First-principles data

Task: estimate the r²SCAN result for an O atom (bonded to 2 In, 1 Ga and 1 Zn; 3.92 Å from the defect) at interstitial H (charge +1; as a hydroxyl; nearest metals Zn at 2.4 Å, In at 2.5 Å, In at 2.6 Å, In at 2.7 Å and In at 2.7 Å) in amorphous oxide with a metal composition of In:Ga:Zn = 4:1:1 (remark: not checked against measurements; a learned potential made the glass; without the cell's charged background, about 0.2 eV higher per unit of positive charge; with the core hole its sign may differ).
Answer: initial-state O 1s binding-energy shift (relative to its element's mean in the defect-free film) 0.73 eV and initial-state O 1s binding-energy shift (relative to the same atom without the defect) 0.46 eV

Q: What does r²SCAN give for an O atom (bonded to 4 In; 2.95 Å from the defect) at interstitial H (charge +1; as a hydroxyl; nearest metals In at 2.7 Å, In at 2.7 Å, In at 2.8 Å, In at 3.2 Å and Ga at 3.4 Å) in amorphous oxide with a metal composition of In:Ga:Zn = 2:1:1 (remark: not checked against measurements; a learned potential made the glass; without the cell's charged background, about 0.2 eV higher per unit of positive charge; with the core hole its sign may differ)?
A: The initial-state O 1s binding-energy shift (relative to its element's mean in the defect-free film) is 0.34 eV and the initial-state O 1s binding-energy shift (relative to the same atom without the defect) is 0.19 eV.

Task: estimate the r²SCAN result for an O atom (bonded to 1 In, 1 Ga and 1 Zn; 2.33 Å from the defect) at interstitial H (charge +1; as a hydroxyl; nearest metals Ga at 2.3 Å, Ga at 2.5 Å, In at 3.2 Å, Ga at 3.4 Å and In at 3.5 Å) in amorphous InGaZnO4 (cooled at 270 K/ps) (remark: not checked against measurements; a learned potential made the glass; includes a lasting rearrangement of the glass; without the cell's charged background, about 0.2 eV higher per unit of positive charge; with the core hole its sign may differ).
Answer: initial-state O 1s binding-energy shift (relative to its element's mean in the defect-free film) -0.37 eV and initial-state O 1s binding-energy shift (relative to the same atom without the defect) 0.07 eV

Q: What does r²SCAN give for an O atom (bonded to 2 In and 2 Zn; 3.06 Å from the defect) at an O vacancy (charge 0; the missing O was bonded to 1 In, 1 Ga and 1 Zn; nearest metals Zn at 1.5 Å, Ga at 1.7 Å, In at 2.7 Å, Zn at 3.2 Å and Zn at 3.4 Å) in amorphous In-Ga-Zn oxide (In:Ga:Zn = 5:1:6) (remark: not checked against measurements; a learned potential made the glass; it may ionize in a larger cell; with the core hole its sign may differ)?
A: The initial-state O 1s binding-energy shift (relative to its element's mean in the defect-free film) is 0.11 eV and the initial-state O 1s binding-energy shift (relative to the same atom without the defect) is -0.06 eV.

Task: estimate the r²SCAN result for an O atom (bonded to 2 In and 2 Ga; 3.97 Å from the defect) at interstitial H (charge -1; as H on metal; nearest metals In at 1.9 Å, In at 2.2 Å, In at 2.6 Å, In at 3.2 Å and In at 3.3 Å) in amorphous oxide with a metal composition of In:Ga:Zn = 10:1:1 (remark: not checked against measurements; a learned potential made the glass; usually not the lowest form at this charge; without the cell's charged background, about 0.2 eV higher per unit of positive charge; with the core hole its sign may differ).
Answer: initial-state O 1s binding-energy shift (relative to its element's mean in the defect-free film) -0.33 eV and initial-state O 1s binding-energy shift (relative to the same atom without the defect) -0.01 eV

Task: estimate the r²SCAN result for an O atom (bonded to 3 In and 1 Zn; 3.53 Å from the defect) at interstitial H (charge -1; as a hydroxyl; nearest metals In at 2.5 Å, In at 2.6 Å, In at 2.6 Å, In at 2.7 Å and In at 3.0 Å) in amorphous In-Zn oxide (In:Zn = 5:1) (remark: not checked against measurements; a learned potential made the glass; it may ionize in a larger cell; metals trap two of the electrons, and in HSE06 such forms are almost never as stable as charge +1; includes a lasting rearrangement of the glass; without the cell's charged background, about 0.2 eV higher per unit of positive charge; with the core hole its sign may differ).
Answer: initial-state O 1s binding-energy shift (relative to its element's mean in the defect-free film) 0.07 eV and initial-state O 1s binding-energy shift (relative to the same atom without the defect) -0.53 eV

Task: estimate the r²SCAN result for an O atom (bonded to 2 Ga and 2 Zn; 2.90 Å from the defect) at an O vacancy holding one H (charge +1; as H on metal; the missing O was bonded to 2 Ga and 1 Zn; nearest metals Ga at 1.8 Å, Zn at 1.9 Å, Zn at 2.5 Å, Ga at 3.2 Å and Zn at 3.6 Å) in amorphous GaZnO_x (Ga/Zn = 1/2) (remark: not checked against measurements; a learned potential made the glass; includes a lasting rearrangement of the glass; without the cell's charged background, about 0.2 eV higher per unit of positive charge; with the core hole its sign may differ).
Answer: initial-state O 1s binding-energy shift (relative to its element's mean in the defect-free film) -0.01 eV and initial-state O 1s binding-energy shift (relative to the same atom without the defect) -0.02 eV

Q: What does r²SCAN give for an O atom (neighbours Ga at 1.89 Å (which has 4 O), Zn at 1.96 Å (4 O), Zn at 2.04 Å (4 O), Zn at 2.09 Å (5 O); 2.46 Å from the defect) at an O vacancy (charge +2; the missing O was bonded to 1 In and 3 Zn; nearest metals Zn at 2.0 Å, Zn at 2.3 Å, In at 2.4 Å, Zn at 2.6 Å and Zn at 3.3 Å) in amorphous oxide with a metal composition of In:Ga:Zn = 1:1:4 (remark: not checked against measurements; a learned potential made the glass; without the cell's charged background, about 0.2 eV higher per unit of positive charge; with the core hole its sign may differ)?
A: The initial-state O 1s binding-energy shift (relative to its element's mean in the defect-free film) is 0.58 eV and the initial-state O 1s binding-energy shift (relative to the same atom without the defect) is 1.05 eV.

Task: estimate the r²SCAN result for an O atom (bonded to 4 Zn; 3.74 Å from the defect) at an O vacancy holding two H (charge +2; as one H on metal and a hydroxyl; the missing O was bonded to 3 In and 1 Zn; nearest metals Zn at 1.9 Å, In at 2.2 Å, In at 2.2 Å, In at 2.7 Å and Zn at 3.3 Å) in amorphous InZnO_x (In/Zn = 1/1) (remark: not checked against measurements; a learned potential made the glass; the structure isn't a minimum in HSE06; without the cell's charged background, about 0.2 eV higher per unit of positive charge; with the core hole its sign may differ).
Answer: initial-state O 1s binding-energy shift (relative to its element's mean in the defect-free film) 0.32 eV and initial-state O 1s binding-energy shift (relative to the same atom without the defect) 0.00 eV

Q: What does r²SCAN give for an O atom (bonded to 3 In and 1 Ga; 3.08 Å from the defect) at an O vacancy holding one H (charge -1; as H on metal; the missing O was bonded to 2 In, 1 Ga and 1 Zn; nearest metals Ga at 1.9 Å, Zn at 1.9 Å, In at 2.1 Å, In at 2.3 Å and In at 3.7 Å) in amorphous In-Ga-Zn oxide (In:Ga:Zn = 3:1:2) (remark: not checked against measurements; a learned potential made the glass; metals trap two of the electrons, and in HSE06 such forms are almost never as stable as charge +1; without the cell's charged background, about 0.2 eV higher per unit of positive charge; with the core hole its sign may differ)?
A: The initial-state O 1s binding-energy shift (relative to its element's mean in the defect-free film) is 0.56 eV and the initial-state O 1s binding-energy shift (relative to the same atom without the defect) is 0.07 eV.

Q: What does r²SCAN give for an O atom (bonded to 2 Ga and 1 Zn; to 2 Ga and 2 Zn without the defect; 2.90 Å from the defect) at interstitial H (charge +1; as a hydroxyl; nearest metals Ga at 2.2 Å, Ga at 2.3 Å, Ga at 2.6 Å, Ga at 2.8 Å and Ga at 3.4 Å) in amorphous GaZnO_x (Ga/Zn = 2/1) (remark: not checked against measurements; a learned potential made the glass; without the cell's charged background, about 0.2 eV higher per unit of positive charge; with the core hole its sign may differ)?
A: The initial-state O 1s binding-energy shift (relative to its element's mean in the defect-free film) is 0.24 eV and the initial-state O 1s binding-energy shift (relative to the same atom without the defect) is 0.13 eV.

Q: What does r²SCAN give for an O atom (neighbours In at 2.08 Å (which has 5 O), In at 2.12 Å (6 O), In at 2.14 Å (6 O)) in non-crystalline In2O3 (undefected host, quenched structure no. 2) (remark: not checked against measurements; a learned potential made the glass)?
A: The initial-state O 1s binding-energy shift (relative to its element's mean in the defect-free film) is 0.03 eV.

Q: What does r²SCAN give for an O atom (bonded to 2 Ga and 1 Zn; 2.99 Å from the defect) at an O vacancy (charge 0; the missing O was bonded to 1 In and 2 Ga; nearest metals Ga at 1.5 Å, Ga at 1.6 Å, In at 2.3 Å, Zn at 3.1 Å and Ga at 3.4 Å) in amorphous oxide with a metal composition of In:Ga:Zn = 1:1:2 (remark: not checked against measurements; a learned potential made the glass; with the core hole its sign may differ)?
A: The initial-state O 1s binding-energy shift (relative to its element's mean in the defect-free film) is 0.04 eV and the initial-state O 1s binding-energy shift (relative to the same atom without the defect) is -0.03 eV.

Task: estimate the r²SCAN result for an O atom (bonded to 3 Zn; to 1 Ga and 3 Zn without the defect; 3.35 Å from the defect) at interstitial H (charge +1; as a hydroxyl; nearest metals Ga at 2.3 Å, Zn at 2.4 Å, Ga at 3.3 Å, Zn at 3.3 Å and Zn at 3.4 Å) in amorphous In-Ga-Zn oxide (In:Ga:Zn = 1:3:2) (remark: not checked against measurements; a learned potential made the glass; without the cell's charged background, about 0.2 eV higher per unit of positive charge; with the core hole its sign may differ).
Answer: initial-state O 1s binding-energy shift (relative to its element's mean in the defect-free film) -0.62 eV and initial-state O 1s binding-energy shift (relative to the same atom without the defect) -0.20 eV

Task: estimate the r²SCAN result for an O atom (bonded to 2 Ga and 1 Zn; 3.80 Å from the defect) at an O vacancy (charge +2; the missing O was bonded to 1 In, 1 Ga and 1 Zn; nearest metals Ga at 2.3 Å, Zn at 2.4 Å, In at 2.5 Å, Ga at 2.7 Å and Zn at 3.2 Å) in amorphous oxide with a metal composition of In:Ga:Zn = 1:3:6 (remark: not checked against measurements; a learned potential made the glass; without the cell's charged background, about 0.2 eV higher per unit of positive charge; with the core hole its sign may differ).
Answer: initial-state O 1s binding-energy shift (relative to its element's mean in the defect-free film) -0.19 eV and initial-state O 1s binding-energy shift (relative to the same atom without the defect) 0.04 eV

Task: estimate the r²SCAN result for an O atom (bonded to 2 In, 1 Ga and 1 Zn; 3.08 Å from the defect) at interstitial H (charge -1; as H on metal; nearest metals In at 1.8 Å, Zn at 1.8 Å, Ga at 2.8 Å, In at 2.9 Å and Zn at 3.0 Å) in amorphous In-Ga-Zn oxide (In:Ga:Zn = 4:2:3) (remark: not checked against measurements; a learned potential made the glass; usually not the lowest form at this charge; without the cell's charged background, about 0.2 eV higher per unit of positive charge; with the core hole its sign may differ).
Answer: initial-state O 1s binding-energy shift (relative to its element's mean in the defect-free film) 0.18 eV and initial-state O 1s binding-energy shift (relative to the same atom without the defect) -0.27 eV